DFT results

harmonic transition-state theory on r2SCAN+rVV10//rev-vdW-DF2 predicts that the formation of HCO* and OH* from HCOOH* on molybdenum (321) precovered with C6H6 at an areal density of 1.2 × 10¹⁴ cm⁻² (1.67 nm² surface supercell) (remark: the same calculation in rev-vdW-DF2 missed its lab check on clean surfaces' barriers; any barrier to entering the layer is left out) has a log10 of the reactive uptake coefficient at 300 °C, excluding site blocking by the layer of 0.0.

harmonic transition-state theory on r2SCAN+rVV10//rev-vdW-DF2 gives the reaction CH3OH* → CH3O* + H* on Rh(111) precovered with 3.0 PF3 per nm² (1.01 nm² cell) (remark: the same calculation in rev-vdW-DF2 missed its lab check on clean surfaces' barriers; any barrier to entering the layer is left out; the slab's lower magnetic state isn't used) a log10 of the reactive uptake coefficient at 300 °C, excluding site blocking by the layer of -2.0.

harmonic transition-state theory on RPBE//rev-vdW-DF2 predicts that HCOOH(ads) → HCO(ads) + OH(ads) on Ru(0001) at a 1,3-cyclohexadiene precoverage of 1.3 nm⁻² (1.59 nm² cell, chd: 1,3-cyclohexadiene) (remark: the search may have missed a lower arrangement of the layer; any barrier to entering the layer is left out) has a log10 of the reactive uptake coefficient at 300 °C, excluding site blocking by the layer of -8.8.

harmonic transition-state theory on optB88-vdW//rev-vdW-DF2 gives the reaction Ir(C2H4)2(acac)* → Ir(C2H4)(acac)* + C2H4* on Ir(211) precovered with 2.2 B per nm² (1.82 nm² cell, acac: acetylacetonate) (remark: the same calculation in rev-vdW-DF2 missed its lab check on clean surfaces' barriers; DFT didn't follow the whole path; may be too fast, as any rise to the separated fragments isn't counted) a log10 of the reactive sticking probability at 300 °C of 0.0.